Simulation summary

the reaction C2H5* + O* → CH3CH* + OH* on Mo(321) was studied in harmonic transition-state theory on optB88-vdW//rev-vdW-DF2 (remark: the same calculation in rev-vdW-DF2 missed its lab check on barriers), where its log10 of the forward rate constant in s⁻¹ at 200 °C, per site at unit coverages equals -0.9, its log10 of the forward rate constant in s⁻¹ at 300 °C, per site at unit coverages equals 1.4, its log10 of the forward rate constant in s⁻¹ at 400 °C, per site at unit coverages equals 3.0 and its log₁₀(k_−1/s⁻¹), reverse step, per site with θ = 1 for each reacting adsorbate, T = 300 °C equals 7.9.
Within harmonic transition-state theory on r²SCAN+rVV10//rev-vdW-DF2, dissociation of adsorbed SiCl<sub>2</sub> into SiCl* and Cl* on Si-terminated t-WSi<sub>2</sub>(112) (tetragonal) (remark: the same calculation in rev-vdW-DF2 missed its lab check on barriers) is found to have a log10 of the forward rate constant in s⁻¹ at 200 °C of 8.8, a log10 of the forward rate constant in s⁻¹ at 300 °C of 9.4, a log10 of the forward rate constant in s⁻¹ at 400 °C of 9.9, a log₁₀(k_−1/s⁻¹), reverse step, per site with θ = 1 for each reacting adsorbate, T = 300 °C of 6.7 and a log10 of the reactive uptake coefficient per gas-surface collision at T = 300 °C of 0.0.
Al(C<sub>2</sub>H<sub>5</sub>)Br<sub>2</sub>* dissociation to AlBr<sub>2</sub>* + C<sub>2</sub>H<sub>5</sub>* on Al<sub>3</sub>Ta(110)-Al was studied in harmonic transition-state theory on r²SCAN+rVV10//rev-vdW-DF2 (remark: the same calculation in rev-vdW-DF2 missed its lab check on barriers; the saddle is mainly another motion than the bond's breaking), where its log10 of the forward rate constant in s⁻¹ at 200 °C equals 4.9, its log10 of the forward rate constant in s⁻¹ at 300 °C equals 6.2, its log10 of the forward rate constant in s⁻¹ at 400 °C equals 7.0, its log₁₀(k_−1/s⁻¹), reverse step, per site with θ = 1 for each reacting adsorbate, T = 300 °C equals 11.1 and its log10 of the reactive uptake coefficient per gas-surface collision at T = 300 °C equals 0.0.
Within harmonic transition-state theory on RPBE//rev-vdW-DF2, the dissociation of adsorbed SiCl<sub>3</sub>OCH(CH<sub>3</sub>)<sub>2</sub> into adsorbed SiCl<sub>2</sub>OCH(CH<sub>3</sub>)<sub>2</sub> and Cl on Si/Ti-terminated C54 TiSi<sub>2</sub>(131) (a < b < c setting) (remark: the reactant is unbound in this method, so this means little) is found to have a log10 of the forward rate constant in s⁻¹ at 200 °C of 10.5, a log10 of the forward rate constant in s⁻¹ at 300 °C of 10.9 and a log10 of the forward rate constant in s⁻¹ at 400 °C of 11.2.